Calculated properties

| Crystal | Space group | Case | Theory | Remark | Result |
|---|---|---|---|---|---|
| (BixAs1−x)2Te3 (x = 0.3665) | R-3m | random-alloy phase | r2SCAN+rVV10 | - | mixing enthalpy 14.2 meV/atom; regular solution parameter Ω 0.153 eV per shared site; calculated density 6.66 g/cc; unit-cell volume increase over the Vegard value 2.5 % |
| GaxP1−xN (x = 0.867) | P63mc | random-alloy phase | r²SCAN | The cell didn't keep the structure that is given, since its atoms moved up to 1.1 Å from their sites, so its values are those of a distorted form | mixing enthalpy -11.2 meV/atom; regular solution parameter Ω -0.194 eV per shared site; calculated density 5.74 g/cc; unit-cell volume increase over the Vegard value -8.7 % |
| ScSi1−xGax (x = 0.5) | Cmcm | random-alloy phase | r²SCAN | - | mixing enthalpy -5.4 meV/atom; regular solution parameter Ω -0.043 eV per shared site; net spin magnetic moment per atom 0.00 Bohr magnetons per atom; calculated density 4.10 g/cc; unit-cell volume increase over the Vegard value 0.0 % |
| BaxRu1−xO (x = 0.969) | Fm-3m | random-alloy phase | r²SCAN | - | mixing enthalpy 10.4 meV/atom; regular solution parameter Ω 0.690 eV per shared site; net spin magnetic moment per atom 0.03 Bohr magnetons per atom; calculated density 6.01 g/cc; unit-cell volume increase over the Vegard value 0.8 % |